First-principles data

## BiAg₂Ca₄SbS₈ [C2/m]
LDA results
remark: doubtful: it includes the strain energy of another functional's geometry
mixing energy relative to Ca₂AgBiS₄ and Ca₂AgSbS₄ in the P2/m structure: 0.585 meV per atom